According to HSE06-D3(BJ)//r2SCAN+rVV10 with a ωB97M-V cluster correction, the reaction Ge-H* + TiCl4 → Ge-Cl* + TiHCl3 (ligand's swap with surface hydrogen) on Ge(100)-(2×1), with one H on each dimer atom (1.28 nm² cell) (remark: not checked against measurements) has an activation energy with respect to the adsorbed reactant of 1.15 eV, a ΔETS with reactants at infinite separation as reference of 0.55 eV, a reverse reaction barrier relative to the adsorbed product state of 0.27 eV and an overall energy barrier including desorption (largest rise from any state to a later one) of 1.49 eV. At the PBEsol level, the point defect P_Se in 2H-WSe2 (2H polytype, at the measured lattice, charge 0, C3v symmetry, local vibrational mode: the highest of 2, 2-fold degenerate) shows a harmonic vibrational wavenumber of 355 cm-1. According to harmonic transition-state theory on optB88-vdW//rev-vdW-DF2, Pt(111): C2H6* → 2 CH3* (remark: the same calculation in rev-vdW-DF2 missed its lab check on barriers) has a log10(k1/s⁻¹), forward step, T = 200 °C of -12.6, a log10(k1/s⁻¹), forward step, T = 300 °C of -8.4, a log10(k1/s⁻¹), forward step, T = 400 °C of -5.4, a log10 of the reverse reaction rate per site in s⁻¹ at unit coverages and 300 °C of -9.0 and a log10 of the reaction probability per gas-surface collision at 300 °C of -19.5. According to r2SCAN, an O atom (bonded to 2 In and 2 Zn; 2.65 Å from the defect) at an O vacancy with one H 2.7 Å away (charge -1; as H on metal; the missing O was bonded to 1 In and 2 Zn; the metals nearest to the vacant site are Zn at 1.2 Å, Zn at 1.8 Å, In at 2.3 Å, Ga at 2.9 Å and Ga at 2.9 Å) in InGaZnO4 in the amorphous state (remark: not checked against measurements; a learned potential made the glass; metals trap two of the electrons, and in HSE06 such forms are almost never as stable as charge +1; without the cell's charged background, about 0.2 eV higher per unit of positive charge; with the core hole its sign may differ) has a ΔEB(O 1s, initial state) with respect to the pristine-film O average of -0.36 eV and an initial-state O 1s core-level binding energy shift relative to the same atom in the defect-free structure of -0.08 eV. At the RPBE-D3//r2SCAN+rVV10 level, MgCp2 adsorbed on hydroxylated monoclinic HfO2(001), with 7.6 bridging OH per nm² (coverage 0.95 per nm², intact) (remark: not checked against measurements; partly dissociated, with a bond stretched by over 18%) shows a binding energy to the surface (negative if bound) of -1.03 eV. According to r2SCAN, cleavage on the (100) plane of SnO2 (P42/mnm, no. 136) (rutile-type structure, cut between atomic planes 0.53 Å apart, with O outermost on both sides) has a rigid-body separation energy E_sep at a crack opening of 1.05 Å of 2.272 J/m², a rigid-body separation energy E_sep at a crack opening of 1.4 Å of 2.773 J/m², a rigid-body separation energy E_sep at a crack opening of 1.9 Å of 3.170 J/m², a rigid-body separation energy E_sep at a crack opening of 2.6 Å of 3.404 J/m², a rigid-body separation energy E_sep at a crack opening of 3.6 Å of 3.502 J/m² and an ideal work of separation (rigid, fully separated) of 3.524 J/m². According to HSE06 on r2SCAN geometries, an O atom (bonded to 2 In and 1 Ga; 3.23 Å from the defect) at an O vacancy holding one H (charge +1; as H on metal; the missing O was bonded to 1 In and 2 Ga; nearest metals Ga at 1.8 Å, In at 1.9 Å, Ga at 2.8 Å, Ga at 3.3 Å and Ga at 3.4 Å) in amorphous indium gallium zinc oxide with an atomic ratio of In:Ga:Zn = 2:3:1 (remark: such values missed their lab check; a learned potential made the glass) has an oxygen-17 quadrupolar coupling C_Q of 5.35 MHz. According to transition-state theory on r2SCAN+rVV10, the reaction N-H* + HfI4 → N-HfI3* + HI (first ligand exchange) on (0001) surface of β-Si3N4 covered by 6.0 NH2 and 6.0 NH per nm² (1.50 nm² cell) (remark: this method missed its lab check on barriers; a lower path may exist; the products lie above the transition state) has a log10 of the rate constant in s⁻¹ from the adsorbed state at 100 °C of 6.0, a log10 of the rate constant in s⁻¹ from the adsorbed state at 200 °C of 7.3, a log10 of the rate constant in s⁻¹ from the adsorbed state at 300 °C of 8.2 and a log10 of the rate constant in s⁻¹ from the adsorbed state at 400 °C of 8.8. According to RPBE//r2SCAN+rVV10, the reaction C2H4(g) → C2H4* (addition to dangling bonds; one C atom bonds to each site) at two top atoms that face each other across a trough (bare Si and bare Si) on otherwise hydrogen-covered silicon (110) surface (1.25 nm² cell) (remark: r2SCAN+rVV10 missed its lab check on barriers; the saddle may be that of another motion) has an activation energy with respect to the adsorbed reactant of 0.46 eV, a ΔETS with reactants at infinite separation as reference of 0.38 eV and a barrier for the reverse reaction of 2.61 eV. At the transition-state theory with Eckart tunneling on PBE0-D3(BJ)//ωB97X-D3(BJ) level, GeCl4 + BBr3 → GeBrCl3 + BBr2Cl (gas-phase ligand exchange) (remark: not checked against measurements) shows a log10 rate constant (cm3 molecule-1 s-1, 100 °C, high-P limit) of -28.1, a log10 rate constant (cm3 molecule-1 s-1, 200 °C, high-P limit) of -25.3, a log10 rate constant (cm3 molecule-1 s-1, 300 °C, high-P limit) of -23.5 and a log10 rate constant (cm3 molecule-1 s-1, 400 °C, high-P limit) of -22.1. At the HISS level, the Si_Ga–V_Ga center in GaN (net spin 1 μB at charge +1 and 2 μB at charge 0) (remark: the spin is unsure; may be a broken-symmetry spin state; such values missed their lab check) shows a vertical photoluminescence energy for electron capture at charge +1 of 1.91 eV, a vertical optical transition energy for electron ionization at q = 0 of 3.35 eV, a vertical emission energy for radiative capture of a hole by the defect in charge state 0 of 0.71 eV and a vertical photoionisation energy for hole release from charge state +1 of 2.15 eV. According to CCSD(T)//ωB97X-D3(BJ), the gas-phase dissociative ionization e⁻ + ZnEt(iPr) → Zn(iPr)⁺ + C2H5 + 2 e⁻ (remark: not checked against measurements) has a thermodynamic threshold (T = 0 K) of 9.60 eV. At the HSE06 on r2SCAN+rVV10 geometries level, polar orthorhombic (Pca21) Hf0.75Zr0.25O2 with Ti on 3.12% of the cation sites (stress-free, one quasi-random Hf23Zr8TiO64 cell, uniform polarization reversal with oxygen crossing the cation planes, through Pbcm) (remark: not checked against measurements) shows a switching barrier Eb of 181.4 meV per formula unit. According to PBEsol on HSE06 geometries, Sr on Zr's site in monoclinic ZrO2 (P21/c) (charge -1, spin 1/2, about C1 symmetry, nucleus: Zr with 7 O at 2.05 to 2.25 Å, 3.14 Å from the atom with the most spin) (remark: this charge is never the stable one) has a quadrupole interaction constant eQV_zz/h for zirconium-91 of -20.0 MHz and an atomic spin population (Voronoi partitioning) of -0.003 electrons. At the B3LYP-D4/C-PCM level, the first intermediate in the aqueous cleavage of the Hf-O bond of Hf(OH)3-OHf(OH)3 (a cluster model of HfO2) by H3PO4 (no further explicit waters, etchant at 1 mol/L, a path on which the metal first binds the new group; at this point: with the bond whole and a new group other than water on the metal) shows a r(Hf–O_leaving) of 1.992 Å. At the RPBE//rev-vdW-DF2 level, Al(CH2CHCH2)(CH3)2* on Al-terminated NiAl(100) (remark: the same calculation in rev-vdW-DF2 missed its lab check) shows a ΔE_ads (negative for stable adsorption) of -1.39 eV and an E_form (ref. Al(s), CH4(g), H2(g)) of 3.65 eV. At the optB88-vdW on rev-vdW-DF2 geometries level, an ordered monolayer of the phosphonic acid C7H9O3P (R-PO(OH)2 → RPO3H* + ½ H2, R = benzyl) on pristine Al(111) (3.63 molecules per nm², 1 per cell) (remark: not checked against measurements; a thicker slab binds a little more weakly) shows a reaction energy per molecule relative to the uncoated surface and gas-phase molecules (negative = favorable) of -3.15 eV. At the rev-vdW-DF2//r2SCAN+rVV10 level, the etch step (*Si)CH3 + H(g) → *Si• + CH4(g) (H• breaking the last C-Si back bond, from the C side; once the site has reacted with 2 H2) on 4H-SiC(000-1), with one H on each top C atom (0.98 nm² cell) (remark: not checked against measurements; may include the relief of strain in an etched pit; on the hexagonally stacked one of this polytype's two terraces) shows a reaction energy ΔEr (free reactants → free products) of -2.69 eV, a ΔE (separated reactants → adsorbed products) of -2.85 eV and a desorption energy E_des of the volatile product of 0.15 eV. At the LAK on r2SCAN geometries level, an O atom (bonded to 2 In, 1 Ga and 1 Zn; 3.46 Å from the defect) at an O vacancy holding one H (charge +1; as H on metal; the missing O was bonded to 2 Ga and 1 Zn; nearest metals Ga at 1.9 Å, Ga at 1.9 Å, Zn at 2.3 Å, Zn at 3.6 Å and Zn at 3.7 Å) in amorphous indium gallium zinc oxide with an atomic ratio of In:Ga:Zn = 1:4:1 (remark: such values missed their lab check; a learned potential made the glass) shows an oxygen-17 quadrupolar coupling C_Q of 2.96 MHz. According to r2SCAN, a Zn atom (bonded to 4 O; 2.95 Å from the defect) at interstitial H (charge -1; as a hydroxyl; nearest metals Zn at 2.5 Å, In at 2.5 Å, Zn at 2.6 Å, In at 2.7 Å and Zn at 2.7 Å) in amorphous In-Zn oxide (In:Zn = 1:3) (remark: not checked against measurements; a learned potential made the glass; it may ionize in a larger cell; metals trap two of the electrons, and in HSE06 such forms are almost never as stable as charge +1; without the cell's charged background, about 0.2 eV higher per unit of positive charge; with the core hole its sign may differ) has a ΔEB(Zn 1s, initial state) with respect to the pristine-film Zn average of 0.06 eV and an initial-state Zn 1s core-level binding energy shift relative to the same atom in the defect-free structure of 0.18 eV. According to HSE06, the F_O–V_O center in alpha-quartz SiO2 (net spin 0 μB at charge +3 and 1 μB at charge +2, in a metastable form at charge +3) (remark: one charge is never the lowest (negative U); the pair isn't bound at some charges; an unsure charge correction; such values missed their lab check) has a Franck–Condon relaxation energy in charge state +3 after a vertical transition from charge state +2 of 2.38 eV and a Franck–Condon relaxation energy in charge state +2 after a vertical transition from charge state +3 of 3.23 eV. At the r2SCAN on HSE06 geometries level, C on O's site next to Si on Al's site in α-Al2O3 (R-3c) (charge 0, spin 1/2, about C1 symmetry, nucleus: C with 1 Si at 1.80 Å and 3 Al at 1.92 to 2.04 Å, part of the defect and with the most spin) shows an atomic spin population (Voronoi partitioning) of 0.740 electrons. According to RPBE, Mn on a Si site at the Si-terminated CoSi2(111)/N-terminated wurtzite AlN(000-1) coincidence interface (one solute atom per 1.10 nm², matched at 9:13 surface cells, rotated by 13.9°, AlN strained by 0.7% and 0.7%) (remark: the same calculation in r2SCAN missed its lab check; an idealized interface, with no sites tried inside the AlN; the conductor would break within itself first) has a Δ(2γ_int) per solute atom in the Rice-Wang model, solute on the CoSi2 fracture surface (negative = embrittling) of -0.07 eV. At the r2SCAN level, an In atom (neighbours O at 2.06, 2.09, 2.09, 2.09 and 2.28 Å; nearest metal In at 3.25 Å; 2.26 Å from the defect) at an O vacancy (charge +2; the missing O was bonded to 3 In and 1 Zn; nearest metals In at 2.3 Å, In at 2.3 Å, In at 2.6 Å, Zn at 2.7 Å and In at 3.3 Å) in amorphous In-Zn oxide (In:Zn = 2:1) (remark: such values missed their lab check, which had only other elements; a learned potential made the glass; includes a lasting rearrangement of the glass) shows an indium-115 quadrupolar coupling C_Q of -208 MHz and an asymmetry ηQ of the quadrupole coupling tensor of 0.22. At the PBEsol level, the band of the rock of CH3 bonded to C (mixed with the symmetric N-C stretch of CH bonded to two C and N; the 4th highest in wavenumber of 5 such; one mode per cell) at the reacting site after the step SiH3(NiPr2) → SiH3* + NiPr2* on bare Ru(0001) (1.0 nm² cell) (remark: such values missed their lab check in r2SCAN+rVV10; the product may have lower forms) shows an ω_harm of 644 cm-1. At the ωB97M-V/SMD//B3LYP-D4 level, the aqueous cleavage of the Cd-Te bond of Cd(OH)(H2O)2-TeH (a cluster model of CdTe) by water (3 further explicit waters, in pure water, hydrolysis) (remark: this method missed its lab check; the change with temperature is unreliable; the metal has fewer neighbors than in many solids, so may react far more easily than its film; the metal may hold too few waters; ωB97M-V's barriers on metals are below measured ones) shows a ΔG‡ at 80 °C (maximum rise in G from the reactants or any prior minimum) of 64.8 kJ mol⁻¹, a log10 of the pseudo-first-order Eyring rate constant per bond in s⁻¹ at 80 °C in pure water of 3.3, a ΔG‡ at 160 °C (maximum rise in G from the reactants or any prior minimum) of 80.4 kJ mol⁻¹ and a log10 of the pseudo-first-order Eyring rate constant per bond in s⁻¹ at 160 °C in pure water of 3.3. According to HSE06, the Ag_Zn–Si_Zn center in ZnO (charge +2, spin 1/2, about C1 symmetry, nucleus: Si with 4 O at 1.63 to 1.67 Å, part of the defect, 3.59 Å from the atom with the most spin) (remark: the isotropic part lacks core polarization) has a ²⁹Si isotropic hf coupling (Axx + Ayy + Azz)/3 of 0.06 MHz and a b(²⁹Si) (A∥ = a + 2b) of -0.21 MHz. At the DD-PBE0 on HSE06 geometries level, interstitial Mn in zinc-blende SiGe (F-43m) (an ordered alloy, charge +2, spin 5/2, about Td symmetry, nucleus: Ge with 4 Si at 2.40 to 2.47 Å and 1 Mn at 2.83 Å, 2.83 Å from the atom with the most spin, mean of 6 alike) shows an atomic spin population (Voronoi partitioning) of 0.043 electrons. At the PBEsol level, randomly placed Ru atoms on Cu sites in Cu (Fm-3m) (5.8 per 100 lattice sites) shows a typical Ru–Ru nearest-neighbor distance of 3.20 Å, a typical distance d(Ru–Cu) to the closest Cu atom of 2.54 Å and a typical Cu–Cu nearest-neighbor distance of 2.51 Å. At the binary-encounter-Bethe (BEB) theory on G0W0 levels//ωB97X-D3(BJ) level, gaseous Cu(NHMe) (name: (methylamido)copper) (remark: not checked against measurements) shows a maximum of the total ionization cross section σ_ion(E) for electron collisions of 10.3 Å² and an E(σ_max) for electron-impact ionization of 90 eV. According to r2SCAN with half a core hole, an O atom (neighbours Ga at 1.82 Å (which has 4 O), Ga at 1.87 Å (5 O), Ga at 2.01 Å (5 O)) in amorphous indium gallium oxide with an atomic In:Ga ratio of 1:5 (defect-free, quenched sample 2, 1 eV broadening, energy scale calibrated to ZnO's measured peak) (remark: not checked against measurements; a learned potential made the glass) has an oxygen K-edge photoabsorption cross section at peak 1 of 3 of 1.10 Mb, an absolute height of the 2nd of 3 peaks in the oxygen K-edge absorption spectrum of 1.21 Mb and an O K-edge XANES intensity at the top of peak 3 of 3 (as a cross section) of 0.48 Mb. At the HSE06 level, Sn on Si's site near the interface of pseudomorphic Si0.75Ge0.25 on Si(001) (2.1 Å into the Si0.75Ge0.25 from interface 1, at a site bonded to 4 Si) (remark: one site in one model) shows a net spin magnetic moment in charge state 0 of 0.00 μB, a Sn–Si bond length, the shortest bond of the Sn atom, in charge state 0 of 2.530 Å and an IAO charge of the Sn atom, charge state 0 of 0.14 e.